Formula; Symmetry; Case; Method; Remark; Result; experiment
CaTe3O8; C2/c; N on O's site, site 8f at 0.1 0.09 0.41; HSE; -; "transition level above valence band (+3/+2) 0.72 eV; transition level below conduction band (+3/+2) 2.98 eV; transition level above valence band (0/-1) 1.24 eV; transition level below conduction band (0/-1) 2.46 eV"; -
SiGe; F-43m; Co migration by the interstitial mechanism, ordered zinc-blende, charge 0, unpaired electrons: 1; r²SCAN; "The lowest form's or the saddle's largest moves, in the smaller cell and then in HSE06, add up to over 0.8 Å, so HSE06's value is less sure; In HSE06 the form with 3 unpaired electrons is 0.11 eV lower, and its own barrier is 0.89 eV"; migration barrier (in all three dimensions) 0.30 eV; -
MgCrF₆(101̄1) slab; R3̄, #148; a half-occupied layer of Mg termination above F; r2SCAN+U; -; outer atoms move out from slab middle (Mg) -1.53 Å; -
C10H12Br4N2Pb; C2/m; (010) surface, ending in half a plane of Br over 4 H, from the bulk band edges; HSE; -; electron affinity 5.32 eV; -
BiPS4; Ibca; F on S's site, site 16f at 0.1 0.11 0.5; r2SCAN+rVV10 with HSE06 band edges; -; "transition level above valence band (+1/-1) 2.03 eV; transition level below conduction band (+1/-1) 0.25 eV"; -
EuAu₂Si₂(101) slab; I4/mmm, #139; a half-occupied layer of Eu termination above Au; r²SCAN; -; surface energy 1.03 J/m²; -
bismuthinite (Bi2S3); Pnma; V on Bi's site, site 4c at 0.01 0.25 0.17; HSE; -; "transition level above valence band (0/-1) 1.23 eV; transition level below conduction band (0/-1) 0.76 eV"; -
Ba₂TiS₄; P2₁/m, #11; P_S, Wyckoff position 2e at (0.63, 0.25, 0.95); r2SCAN+rVV10 with HSE06 band edges; -; emission width at 300 K (electron capture at charge 0) 0.44 eV; -
beta-SnS; Cmcm; -; r2SCAN+rVV10; -; formation energy -0.50 eV per atom; SnS (Pnma): formation enthalpy = -100 kJ/mol (298 K)
Cu₂CdGeSe₂S₂; Fmm2, #42; Ni_Cu, growth conditions giving the lowest defect formation energy; r2SCAN with HSE06 band edges; -; formation energy with Fermi level in mid gap 0.70 eV; -
zinc-blende HgSe; F-43m; -; r2SCAN+rVV10; -; formation energy -0.23 eV per atom; formation enthalpy = -58.6 kJ/mol (sphalerite)
Ba3O; Cmme; (010) surface, ending in half a plane of Ba over Ba and O; r2SCAN+rVV10; -; outer atoms move out from slab middle (Ba) -0.11 Å; -